DFT results

orthorhombic Hg₂BeTe₃ (Cmc2₁), T/K = 300; r²SCAN+rVV10; frequency below which heat is carried in 100 nm grains (50%) 23 cm-1; frequency below which heat is carried in 100 nm grains (90%) 87 cm-1
monoclinic Cu(IO₃)₂·2H₂O (P2₁/c), T/K = 300; r²SCAN+rVV10; frequency below which heat is carried in 100 nm grains (50%) 54 cm-1; frequency below which heat is carried in 100 nm grains (90%) 159 cm-1
monoclinic Y₂MgTe₄ (C2/m), T/K = 600; r²SCAN+rVV10; frequency below which heat is carried in 100 nm grains (50%) 43 cm-1; frequency below which heat is carried in 100 nm grains (90%) 101 cm-1
Ba3MgSb2O9 (P-3m1), at 600 K; r2SCAN meta-GGA; frequency below which heat is carried in 100 nm grains (50%) 76 cm-1; frequency below which heat is carried in 100 nm grains (90%) 245 cm-1
rhombohedral Ag₃CuF₈ (R3̄m), T/K = 300; r2SCAN meta-GGA; frequency below which heat is carried in 100 nm grains (50%) 62 cm-1; frequency below which heat is carried in 100 nm grains (90%) 240 cm-1
monoclinic Ca₂AlGeP (P2₁/m), T/K = 300; r2SCAN meta-GGA; frequency below which heat is carried in 100 nm grains (50%) 78 cm-1; frequency below which heat is carried in 100 nm grains (90%) 191 cm-1
MgZnSn2As4 (I-4), at 300 K; r²SCAN+rVV10; frequency below which heat is carried in 100 nm grains (50%) 52 cm-1; frequency below which heat is carried in 100 nm grains (90%) 122 cm-1
trigonal CsAu₃S₂ (P3̄m1), T/K = 300; r²SCAN+rVV10; frequency below which heat is carried in 100 nm grains (50%) 24 cm-1; frequency below which heat is carried in 100 nm grains (90%) 70 cm-1
InGaAl2O6 (C2/c), at 600 K; r2SCAN meta-GGA; frequency below which heat is carried in 100 nm grains (50%) 86 cm-1; frequency below which heat is carried in 100 nm grains (90%) 423 cm-1
cubic Zn₄OS₃ (P4̄3m), T/K = 300; r2SCAN meta-GGA; frequency below which heat is carried in 100 nm grains (50%) 67 cm-1; frequency below which heat is carried in 100 nm grains (90%) 148 cm-1
rhombohedral magnesium hexafluorogermanate (R3̄), T/K = 300; r2SCAN meta-GGA; frequency below which heat is carried in 100 nm grains (50%) 83 cm-1; frequency below which heat is carried in 100 nm grains (90%) 305 cm-1
tetragonal diindium pentatelluride (I4/m), T/K = 300; r²SCAN+rVV10; frequency below which heat is carried in 100 nm grains (50%) 33 cm-1; frequency below which heat is carried in 100 nm grains (90%) 75 cm-1
Mg2HgZnS4 (I-42m), at 300 K; r2SCAN meta-GGA; frequency below which heat is carried in 100 nm grains (50%) 100 cm-1; frequency below which heat is carried in 100 nm grains (90%) 164 cm-1
iridarsenite (iridium diarsenide), T/K = 300; r2SCAN meta-GGA; frequency below which heat is carried in 100 nm grains (50%) 98 cm-1; frequency below which heat is carried in 100 nm grains (90%) 173 cm-1
calcite-type ScBO3 (R-3c), at 300 K; r2SCAN meta-GGA; frequency below which heat is carried in 100 nm grains (50%) 157 cm-1; frequency below which heat is carried in 100 nm grains (90%) 296 cm-1
Sr3WO6 (P21/c), at 300 K; r2SCAN meta-GGA; frequency below which heat is carried in 100 nm grains (50%) 59 cm-1; frequency below which heat is carried in 100 nm grains (90%) 206 cm-1
trigonal Au₇P₁₀I (P3̄1m), T/K = 300; r2SCAN meta-GGA; frequency below which heat is carried in 100 nm grains (50%) 89 cm-1; frequency below which heat is carried in 100 nm grains (90%) 247 cm-1
orthorhombic BaLu₂O₄ (Pnma), T/K = 300; r2SCAN meta-GGA; frequency below which heat is carried in 100 nm grains (50%) 84 cm-1; frequency below which heat is carried in 100 nm grains (90%) 147 cm-1
monoclinic YBiSe₃ (P2₁/m), T/K = 600; r²SCAN+rVV10; frequency below which heat is carried in 100 nm grains (50%) 33 cm-1; frequency below which heat is carried in 100 nm grains (90%) 124 cm-1
monoclinic AuGeSiP₃ (Cm), T/K = 300; r2SCAN meta-GGA; frequency below which heat is carried in 100 nm grains (50%) 82 cm-1; frequency below which heat is carried in 100 nm grains (90%) 190 cm-1
cubic caesium hexachloroplumbate(IV) (Fm3̄m), T/K = 300; r²SCAN+rVV10; frequency below which heat is carried in 100 nm grains (50%) 30 cm-1; frequency below which heat is carried in 100 nm grains (90%) 74 cm-1
RhSn2 (I4/mcm), at 300 K; r2SCAN meta-GGA; frequency below which heat is carried in 100 nm grains (50%) 67 cm-1; frequency below which heat is carried in 100 nm grains (90%) 135 cm-1
trigonal nickel thiogallate (P3̄m1), T/K = 300; r²SCAN+rVV10; frequency below which heat is carried in 100 nm grains (50%) 89 cm-1; frequency below which heat is carried in 100 nm grains (90%) 140 cm-1
monoclinic IrO₂F (Cc), T/K = 300; r2SCAN meta-GGA; frequency below which heat is carried in 100 nm grains (50%) 87 cm-1; frequency below which heat is carried in 100 nm grains (90%) 175 cm-1